Computed values

gaseous SnMe2(NEt2), name: (diethylamido)dimethyltin by ωB97M-V//ωB97X-D3(BJ) (remark: not checked against measurements) => adiabatic ionization energy 5.91 eV
gaseous PtI2, name: platinum diiodide by B2GP-PLYP-D3(BJ)//ωB97X-D3(BJ) (remark: not checked against measurements; the ion may have a lower form) => adiabatic ionization energy 9.04 eV
gaseous Ni(CO)(PH3), name: carbonyl(phosphine)nickel by B2GP-PLYP-D3(BJ)//ωB97X-D3(BJ) (remark: not checked against measurements; the double hybrid and the other functionals disagree) => adiabatic ionization energy 8.05 eV
gaseous WBr3, name: tungsten tribromide by r²SCAN-D4//ωB97X-D3(BJ) (remark: not checked against measurements; a ground state's spin is unsure) => adiabatic ionization energy 7.79 eV
gaseous NF2Cl, name: chlorodifluoroamine by r²SCAN-D4//ωB97X-D3(BJ) (remark: not checked against measurements) => adiabatic ionization energy 11.01 eV, adiabatic electron affinity (the anion is in loosely held pieces) 2.43 eV, anion vertical detachment energy (the anion is in loosely held pieces) 3.67 eV
gaseous AsH2(NEt2), name: (diethylamino)arsine by PBE0-D3(BJ)//ωB97X-D3(BJ) (remark: not checked against measurements; the ion is at best metastable) => adiabatic ionization energy 7.37 eV, adiabatic electron affinity -0.50 eV, anion vertical detachment energy 0.98 eV
gaseous NH2Br, name: bromoamine by CCSD(T)//ωB97X-D3(BJ) (remark: not checked against measurements) => adiabatic ionization energy 9.42 eV, adiabatic electron affinity (the anion is in loosely held pieces) 1.55 eV, anion vertical detachment energy (the anion is in loosely held pieces) 3.70 eV
gaseous BiH, name: bismuth monohydride by CCSD(T)//ωB97X-D3(BJ) => adiabatic ionization energy 8.04 eV